{"formula": "4H-silicon carbide", "case": "N–H defect pair (N(C)–H(i)), 4H polytype, charge +1, spin 1/2, on the quasi-cubic site of C, about Cs symmetry, nucleus: Si with 4 C at 1.87 to 1.89 Å, 2.46 Å from the atom with the most spin", "xc": "r2SCAN on HSE06 geometries", "remark": "this charge is never the stable one", "atomic spin population (Voronoi partitioning) [electrons]": 0.006}
{"formula": "quartz (silica)", "sg": "P3221", "case": "C–Cu defect pair (C(O)–Cu(i)), charge +1, spin 1, about C1 symmetry, nucleus: C with 2 Si at 1.79 Å and 1 Cu at 1.90 Å, part of the defect and with the most spin", "xc": "r2SCAN on HSE06 geometries", "remark": "the ground state is unsure", "atomic spin population (Voronoi partitioning) [electrons]": 1.119}